With DFT-PBEsol, we obtain for Cs2PbSnGeTe4 (Cm) (remark: doubtful) a hole effective mass (harmonic mean over directions) of 0.404 m_0.
Calculations on Ca3ScNBi2 (Immm) with DFT-PBEsol yield an electronic density of states near the Fermi level (within about 0.4 eV) of 0.091 states/eV per atom.
Calculations on Pb substituting for Al in HfPdAgAl (F-43m) (1 in 8) with DFT (r2SCAN) yield a substitutional energy of 1.17 eV.
With hybrid DFT (HSE06), we obtain for a tantalum substitutional on strontium in PbHgSr (Cmc2<sub>1</sub>, orthorhombic) (substituted fraction x = 1/8) a substitutional energy of 5.15 eV.
With revPBE0, we obtain for MgNaSb (P4/nmm, tetragonal) a calculated largest energy gap near the Fermi level of 2.314 eV and a calculated HOMO-LUMO gap of 2.314 eV.
Calculations on neutral silicon on the sulfur site in Cu<sub>2</sub>AuSiS<sub>4</sub> (I-42m, tetragonal) (cell size N<sub>atoms</sub> = 32) with hybrid DFT (HSE06) yield an electronic density of states near the Fermi level (within about 0.4 eV) of 0.289 states/eV per atom.
Calculations on Hf<sub>3</sub>Te(110) (I-4, tetragonal) (thickness t = 7.9 Å) with r²SCAN+SOC yield a work function φ of 3.83 eV.
With SevenNet-0 (machine-learned potential), we obtain for a neutral platinum self-interstitial in Al<sub>4</sub>Pt<sub>4</sub>Sr<sub>3</sub> (I-42m, tetragonal) (33-atom host supercell, chemical potentials taken from the elemental phases) a formation enthalpy of 0.31 eV.
Calculations on neutral cadmium on the phosphorus site in Cd<sub>2</sub>RbCsP<sub>2</sub> (P-3m1, trigonal) (cell size N<sub>atoms</sub> = 24) with DFT (r2SCAN) (remark: doubtful: the moment doesn't fit the electron count, so bands are partly filled on this k-mesh) yield a cell spin magnetic moment of 1.111 μ_B and a maximum atom-resolved spin moment of 0.096 μ_B.
Calculations on Ga<sub>3</sub>InN<sub>2</sub>As<sub>2</sub>(11-20) (P3m1, trigonal) (thickness t = 7.2 Å) with DFT-PBEsol (remark: doubtful: the cells may differ in a second way, such as a distortion that only some of them made, so their differences needn't come from the stated change) yield a surface energy per unit area of -0.01 J m-2.
With DFT (LDA), we obtain for Cu<sub>2</sub>Au<sub>4</sub>Ag<sub>4</sub>Mn (Cm, monoclinic) (remark: doubtful: it includes the strain energy of another functional's geometry) a formation energy per atom of 0.06 eV/atom.
Calculations on Pd<sub>2</sub>Pt<sub>2</sub>Ca<sub>2</sub>P<sub>3</sub>(100) (I-4m2, tetragonal) (thickness t = 6.1 Å) with DFT-PBEsol yield a surface energy per unit area of 1.36 J m-2.